Q: What does ωB97M-V/SMD//B3LYP-D4 give for the aqueous reaction Hf(OH)₃-OSi(OH)₃ + HF (Hf–O cleavage, Hf silicate cluster model) (with 3 extra explicit water molecules and 1 M etchant, route where the new group first attaches to the metal) (remark: this method missed its lab check; includes the metal's uptake of water; the metal may hold too few waters; forms with a further bridge, which can be much lower, were left out)?
A: The ΔE_elec of TS1 (Hf-F formation) vs. separated reactants is -113.7 kJ/mol.